Li4TeO5 [P-1] | DFT-HSE06 | electronic permittivity 3.09 | lowest optical vibration at Γ 77 cm⁻¹ | highest vibration at Γ, with the longitudinal shift 816 cm⁻¹
TlPSe2S [Immm, No. 71] | DFT-r2SCAN | electronic permittivity 6.99
SrCd(SeCN)$_4$ [P$\bar{1}$] | DFT-r2SCAN | electronic permittivity 3.48 | lowest optical vibration at Γ 26 cm⁻¹ | highest vibration at Γ, with the longitudinal shift 2187 cm⁻¹
NaAlF$_4$ [C2] | DFT-PBEsol | electronic permittivity 1.78 | lowest optical vibration at Γ 59 cm⁻¹ | highest vibration at Γ, with the longitudinal shift 758 cm⁻¹ | polar coupling factor 1/ε∞ − 1/ε0 0.370
CaPb$_2$F$_6$ [Immm] | DFT-PBEsol | electronic permittivity 3.08 | lowest optical vibration at Γ 58 cm⁻¹ | highest vibration at Γ, with the longitudinal shift 385 cm⁻¹
Au$_2$GeS$_3$ [Cmc2$_1$] | DFT-r2SCAN | electronic permittivity 6.59 | lowest optical vibration at Γ 20 cm⁻¹ | highest vibration at Γ, with the longitudinal shift 415 cm⁻¹ | polar coupling factor 1/ε∞ − 1/ε0 0.0282
Ag10Te4Br3 [Cmcm] | DFT-r2SCAN | electronic permittivity 9.57 | lowest optical vibration 4 cm⁻¹ | highest vibration at Γ, with the longitudinal shift 178 cm⁻¹ | frequency of Ag in step with its own copies 85 cm⁻¹
Na$_3$Sm$_2$(BO$_3$)$_3$ [Ama2] | DFT-r2SCAN | electronic permittivity 3.00 | lowest optical vibration at Γ 62 cm⁻¹ | highest vibration at Γ, with the longitudinal shift 1399 cm⁻¹ | mean frequency of the polar vibrations 111 cm⁻¹
LuCuSe$_2$ [P2/m] | DFT-r2SCAN | electronic permittivity 8.46 | lowest optical vibration at Γ 60 cm⁻¹ | top vibration frequency 221 cm⁻¹
ThGeO$_4$ [P$\bar{4}$3m] | DFT-r2SCAN | electronic permittivity 3.66 | lowest optical vibration 116 cm⁻¹ | highest vibration at Γ, with the longitudinal shift 916 cm⁻¹ | width of negative permittivity between 770 and 1250 cm⁻¹ 134 cm⁻¹
beta-SrCN$_2$ | DFT-r2SCAN | electronic permittivity 3.02 | lowest optical vibration at Γ 205 cm⁻¹ | highest vibration at Γ, with the longitudinal shift 2188 cm⁻¹
anti-K2NiF4-type Sr$_4$P$_2$O | DFT-r2SCAN | electronic permittivity 6.32 | lowest optical vibration at Γ 58 cm⁻¹ | highest vibration at Γ, with the longitudinal shift 419 cm⁻¹ | mean frequency of the polar vibrations 76 cm⁻¹
Li$_3$Y$_2$Co$_9$O$_{18}$ [C2/m] | DFT-r2SCAN | electronic permittivity 6.01 | lowest optical vibration at Γ 71 cm⁻¹ | highest vibration at Γ, with the longitudinal shift 688 cm⁻¹
Na$_3$Al$_3$(BO$_3$)$_4$ [I$\bar{4}$3d] | DFT-r2SCAN | electronic permittivity 2.11 | lowest optical vibration 56 cm⁻¹ | highest vibration at Γ, with the longitudinal shift 1420 cm⁻¹ | polar coupling factor 1/ε∞ − 1/ε0 0.265
Bi$_2$HgSe$_2$Cl$_4$ [P2$_1$/c] | DFT-r2SCAN | electronic permittivity 6.28 | lowest optical vibration at Γ 17 cm⁻¹ | highest vibration at Γ, with the longitudinal shift 249 cm⁻¹ | mean frequency of the polar vibrations 19 cm⁻¹
potassium hexafluorobismuthate(V) (KBiF6) [Ia-3] | DFT-r2SCAN | electronic permittivity 2.14